Simulation summary

Compound  Symmetry  Case  Theory  Remark  Result  expt.
V4Pt3Co  P4/mmm  on the lattice of V4Ru3Co  optPBE-vdW  -  computed band gap 0.00 eV  -
CeIrAl4Si2  P4/mmm, #123  -  PBEsol  -  magnetic moment 0.02 μB/atom  -
TaMo2  Fd-3m, #227  same cell size and shape as TaV2  PBEsol  -  bulk modulus 409 GPa  -
PuPt3  Pm-3m  -  LDA (VWN)  -  computed band gap 0.00 eV  band gap 0 eV (AuCu3 type, metallic, no gap)
chalcopyrite AgAlS2  I-42d  -  PBEsol  -  shear modulus (Hill average) 21.15 GPa; Young's modulus (Hill average) 57.98 GPa; energy relative to the Ama2 structure -96.28 meV/atom; Poisson's ratio (Hill average) 0.370; longitudinal speed of sound in a polycrystal 5.073 km/s  -
carbon dioxide (CO2)  Pnma, #62  -  DD-PBE0+SOC  -  computed band gap 11.89 eV  -
Nb2Mn3Au  P63/mmc, #194  -  r2SCAN  -  volume 14.0 Å³/atom  -
Sc2FeCo3  R-3m, #166  biaxially strained by -1.6% in the (0001) plane  r2SCAN  doubtful  volume 13.6 Å³/atom  -